PBEsol on HSE06 geometries gives the tantalum-nitrogen pair (Ta_{Hf}–N_{O}) in HZO (space group Pc) (polar orthorhombic phase, Hf and Zr in alternate (001) planes, charge -1, spin 1/2, on the O site with 2 Hf and 2 Zr at a mean 2.19 Å, about C1 symmetry, nucleus: O with 1 Ta at 2.07 Å, 1 Zr at 2.13 Å and 1 Hf at 2.15 Å, 2.07 Å from the atom with the most spin) a ¹⁷O Fermi contact term of 3.38 MHz, a ¹⁷O anisotropic hfi parameter (A∥ − a)/2 of -2.03 MHz, a quadrupolar coupling constant χ of oxygen-17 of 2.06 MHz and a local spin population from Voronoi analysis of 0.028 electrons. r2SCAN on HSE06 geometries gives Mn on Si's site in zinc-blende SiGe (space group F-43m) (an ordered alloy, charge 0, spin 3/2, about C3v symmetry, nucleus: Ge with 3 Si at 2.38 Å and 1 Mn at 2.45 Å, 2.45 Å from the atom with the most spin) (remark: may be spin-contaminated; sensitive to the k-mesh) a local spin population from Voronoi analysis of 0.014 electrons.